| crystal | space group | system | functional | remark | result |
|---|---|---|---|---|---|
| baddeleyite-type HfO2 | - | hafnium-site chromium (Cr_Hf), charge 0, spin 1, about C1 symmetry, nucleus: O with 1 Cr at 1.89 Å and 2 Hf at 2.06 Å, 1.89 Å from the atom with the most spin | r²SCAN on HSE06 geometries | in a test radical the isotropic part was over 25% off the all-electron value | isotropic ¹⁷O hyperfine coupling a -1.36 MHz; axial ¹⁷O hyperfine coupling b (A∥ = a + 2b) 2.77 MHz |
| O1 Zn1 | - | nitrogen–hydrogen complex (N_O–H_i), charge +1, spin 1/2, about Cs symmetry, nucleus: O with 4 Zn at 1.96 to 1.98 Å, 3.22 Å from the atom with the most spin, mean of 2 alike | r²SCAN on HSE06 geometries | in a test radical the isotropic part was over 25% off the all-electron value | isotropic ¹⁷O hyperfine coupling a -5.66 MHz; axial ¹⁷O hyperfine coupling b (A∥ = a + 2b) -5.49 MHz |
| alpha-quartz SiO2 | P3221 | magnesium–nitrogen complex (Mg_Si–N_O), charge -1, spin 1, about C1 symmetry, nucleus: O with 2 Si at 1.60 to 1.61 Å, 2.7 Å from the atom with the most spin | PBEsol on HSE06 geometries | - | isotropic ¹⁷O hyperfine coupling a -4.92 MHz; axial ¹⁷O hyperfine coupling b (A∥ = a + 2b) -2.11 MHz; quadrupole coupling eQVzz/h of ¹⁷O -4.88 MHz; net spin on the atom (in its Voronoi cell) 0.029 electrons |
| α-Al2O3 | R-3c | vacancy–hydrogen complex (V_O–H_i), charge 0, spin 1/2, about C1 symmetry, nucleus: O with 4 Al at 1.85 to 1.96 Å, 1.87 Å from the atom with the most spin | HSE | this charge is never the stable one | isotropic ¹⁷O hyperfine coupling a -42.6 MHz; axial ¹⁷O hyperfine coupling b (A∥ = a + 2b) -3.72 MHz; quadrupole coupling eQVzz/h of ¹⁷O 2.34 MHz; field-gradient asymmetry η 0.50; net spin on the atom (in its Voronoi cell) 0.030 electrons; net s spin on the atom (in its PAW sphere) 0.004 electrons |
| rutile TiO2 | - | titanium-site iron (Fe_Ti), charge 0, spin 2, about D2h symmetry, nucleus: O with 1 Fe at 1.87 Å and 2 Ti at 1.94 to 2.07 Å, 1.87 Å from the atom with the most spin, mean of 4 alike | r²SCAN on HSE06 geometries | in a test radical the isotropic part was over 25% off the all-electron value | isotropic ¹⁷O hyperfine coupling a -6.24 MHz; axial ¹⁷O hyperfine coupling b (A∥ = a + 2b) 2.97 MHz |
| Ga1 In1 O4 Zn1 | P2/m | zinc vacancy (V_Zn), Ga and Zn ordered in rows, charge -1, spin 1/2, about Cs symmetry, nucleus: O with 2 Ga at 1.84 Å and 1 Zn at 2.16 Å, 3.06 Å from the atom with the most spin | r²SCAN on HSE06 geometries | this charge is never the stable one; in a test radical the isotropic part was over 25% off the all-electron value | isotropic ¹⁷O hyperfine coupling a -9.83 MHz; axial ¹⁷O hyperfine coupling b (A∥ = a + 2b) -12.1 MHz |
| 4H-SiC | P63mc | B on Si's site next to O on C's site, 4H polytype, charge 0, spin 1/2, on the hexagonal site of C and the quasi-cubic site of Si, about Cs symmetry, nucleus: O with 3 Si at 1.83 to 1.85 Å, part of the defect, 2.79 Å from the atom with the most spin | DD-PBE0 on HSE06 geometries | - | isotropic ¹⁷O hyperfine coupling a -97.4 MHz; axial ¹⁷O hyperfine coupling b (A∥ = a + 2b) -1.23 MHz; quadrupole coupling eQVzz/h of ¹⁷O 6.43 MHz; net spin on the atom (in its Voronoi cell) 0.028 electrons |
| Hf1 O4 Zr1 | Pc | carbon–vacancy complex (C_O–V_O), polar orthorhombic phase, Hf and Zr in alternate (001) planes, charge +3, spin 1/2, on the O site with 1 Hf and 2 Zr at a mean 2.11 Å and the O site with 2 Hf and 1 Zr at a mean 2.11 Å, about C1 symmetry, nucleus: O with 2 Hf at 2.11 to 2.26 Å and 2 Zr at 2.15 to 2.29 Å, 2.64 Å from the atom with the most spin | HSE | - | isotropic ¹⁷O hyperfine coupling a -12.3 MHz; axial ¹⁷O hyperfine coupling b (A∥ = a + 2b) -3.32 MHz; quadrupole coupling eQVzz/h of ¹⁷O -1.21 MHz; field-gradient asymmetry η 0.32; net spin on the atom (in its Voronoi cell) 0.022 electrons; net s spin on the atom (in its PAW sphere) 0.001 electrons |
| monoclinic ZrO2 | - | zirconium-site iron (Fe_Zr), charge +2, spin 3, about C1 symmetry, nucleus: O with 1 Fe at 1.85 Å and 2 Zr at 2.11 Å, 1.85 Å from the atom with the most spin | DD-PBE0 on HSE06 geometries | - | isotropic ¹⁷O hyperfine coupling a -2.28 MHz; axial ¹⁷O hyperfine coupling b (A∥ = a + 2b) 2.77 MHz; quadrupole coupling eQVzz/h of ¹⁷O -5.01 MHz; net spin on the atom (in its Voronoi cell) 0.017 electrons |
| beta-Ga2O3 | - | titanium–vacancy complex (Ti_Ga–V_Ga), charge 0, spin 1, on the Ga site with 4 O at a mean 1.84 Å and the Ga site with 4 O at a mean 1.84 Å, about C2h symmetry, nucleus: O with 2 Ga at 1.98 Å, with the most spin, mean of 2 alike | PBEsol on HSE06 geometries | - | isotropic ¹⁷O hyperfine coupling a -13.2 MHz; axial ¹⁷O hyperfine coupling b (A∥ = a + 2b) -56.8 MHz; quadrupole coupling eQVzz/h of ¹⁷O -11.4 MHz; net spin on the atom (in its Voronoi cell) 0.789 electrons |
| c-In2O3 | - | magnesium–vacancy complex (Mg_In–V_In), charge -1, spin 1/2, on the In site with 6 O at a mean 2.18 Å and the In site with 6 O at a mean 2.19 Å, about C1 symmetry, nucleus: O with 1 O at 1.31 Å and 1 In at 2.47 Å, with the most spin | PBEsol on HSE06 geometries | - | isotropic ¹⁷O hyperfine coupling a -23.7 MHz; axial ¹⁷O hyperfine coupling b (A∥ = a + 2b) -80.5 MHz; net spin on the atom (in its Voronoi cell) 0.479 electrons |
| hafnon (HfSiO4) | - | hafnium vacancy (V_Hf), charge +1, spin 1/2, about C1 symmetry, nucleus: O with 1 Si at 1.60 Å and 2 Hf at 2.14 to 2.29 Å, 2.76 Å from the atom with the most spin | r²SCAN on HSE06 geometries | the state is in doubt; in a test radical the isotropic part was over 25% off the all-electron value | isotropic ¹⁷O hyperfine coupling a -3.53 MHz; axial ¹⁷O hyperfine coupling b (A∥ = a + 2b) -6.57 MHz |